DFT results

β-Ag2Te, (010) face, thickness t = 4.4 Å by DFT (PBEsol) => E_vac − E_CBM 3.99 eV
tetragonal BaAl2Te4 (space group I422), (100) face, thickness t = 8.5 Å by PBE+D4 => E_vac − E_CBM 3.39 eV
tetragonal ordered Al0.5Ga0.5As (space group P-4m2), (100) face, thickness t = 14.3 Å by DFT-LDA => E_vac − E_CBM 4.35 eV
trigonal CdGeN2 (space group P3m1), (11-20) face, thickness t = 8.2 Å by DFT (PBEsol) => E_vac − E_CBM 4.95 eV
orthorhombic In2O3 (space group Pbcn), (100) face, thickness t = 12.0 Å by DFT (PBE) => E_vac − E_CBM 4.92 eV [measured: In2O3 (Ia-3): electron affinity 4.3 eV]
orthorhombic Na2Te (space group Pnma), (010) face, thickness t = 7.2 Å by PBE0@PBE => E_vac − E_CBM 2.45 eV
orthorhombic Sb2Se3, atomically thin sheet, 1L by HSE06@PBE => E_vac − E_CBM 4.23 eV [measured: Sb2Se3 (Pnma): electron affinity 4.15 eV]
tetragonal ordered PbS0.5Se0.5 (space group P4/mmm), (110) face, thickness t = 12.2 Å by WC => E_vac − E_CBM 3.51 eV